First-principles data

| formula | system | method | remark | isotropic hyperfine parameter a for ²⁷Al [MHz] | ²⁷Al anisotropic hyperfine constant b (A∥ = a + 2b) [MHz] |
|---|---|---|---|---|---|
| aluminum nitride | Be_Al-Mg_Al complex, charge 0, spin 1, about C1 symmetry, nucleus: Al with 4 N at 1.87 to 1.92 Å, 3.79 Å from the atom with the most spin | HSE06 | the isotropic part lacks core polarization | -13.4 | 1.10 |